Calculated properties

LiBaBiI3Cl3 in P1 | DFT (LDA) (remark: doubtful: it includes the strain energy of another functional's geometry) | excess enthalpy over a mechanical mixture of P312 LiBaBiCl6 and P312 LiBaBiI6 -21.18 meV/atom